r²SCAN run on Pa₄CeN₅ [R3̄m] finished: minimum Pa–N interatomic distance = 2.42 Å, minimum Ce–N interatomic distance = 2.57 Å
r2SCAN+U run on TaCu₂SmSr₂O₈ [P4/mmm] finished: mean Sr Bader volume = 16.7 Å³, mean Sm Bader volume = 14.4 Å³, mean Cu Bader volume = 9.6 Å³, mean Ta Bader volume = 8.6 Å³, mean O Bader volume = 12.8 Å³
r²SCAN run on Sr₂SeO₄F₂ [C2/c] finished: distance to the convex hull = 2 meV atom⁻¹, crystal binding energy relative to isolated atoms = 4.79 eV atom⁻¹, mass density = 4.53 g/cc
r²SCAN run on PbSrRb₂F₆ [Fm3̄m] finished: F 2p orbital occupancy per atom = 5.7, occupied F 2p band center relative to the valence band maximum = -2.79 eV
r2SCAN+rVV10 run on Ni₂TaTeSe [Pnma] finished: elastic constant C11 = 177 GPa, elastic constant C12 = 90.6 GPa, elastic constant C13 = 9.4 GPa, elastic constant C22 = 155 GPa, elastic constant C23 = 30.0 GPa, elastic constant C33 = 47.4 GPa
r²SCAN run on GaIr₃Hf₃Ge₂ [P6̄2m] (remark: metallic, and in good metals electrons carry most of the heat) finished: bulk-to-shear modulus ratio = 2.09, longitudinal sound velocity = 4.82 km/s, shear sound velocity = 2.61 km/s, Debye-averaged speed of sound = 2.91 km/s, Debye temperature (ΘD) = 341 K, minimum phonon thermal conductivity = 0.87 W/(m K)
r²SCAN run on RhYSi₃ [Cmmm] finished: dNN(Si–Si) = 2.33 Å, minimum Rh–Si interatomic distance = 2.34 Å, minimum Y–Si interatomic distance = 3.04 Å
r2SCAN+SOC run on Zn₃Rb₂SiP₄ [C222] finished: r2SCAN band gap with spin-orbit coupling = 0.88 eV
r²SCAN run on Fe₄TaTi [F4̄3m] finished: N(EF) = 0.66 per eV per atom
r²SCAN run on K2Li2SiO4 [P-1] finished: distance to the convex hull = 0.0 meV atom⁻¹, crystal binding energy relative to isolated atoms = 4.74 eV atom⁻¹, mass density = 2.59 g/cc
HSE run on BaMo2O4(PO4)2 [P21/c] finished: computed direct band gap = 4.55 eV, computed energy gap including spin-orbit interaction = 4.49 eV
r²SCAN run on La₂Si₂O₇ [C2/m] finished: electric field gradient Vzz at La = 18.7 ×10²¹ V/m², ηQ(La) = 0.51, La quadrupolar coupling constant CQ (absolute value) = 93.4 MHz, max. NQR freq. (La) = 19.5 MHz, electric field gradient Vzz at Si = 2.24 ×10²¹ V/m², ηQ(Si) = 0.16